Calculated properties

We ran DFT (PBEsol) on AlSiO₃ (P-31m) and found that its average volume per atom is 11 A^3/atom.
We ran DFT (PBEsol) on Rb₄Te₃Se (Pm) (+3% biaxial strain in the (001) plane) and found that its average volume per atom is 38 A^3/atom.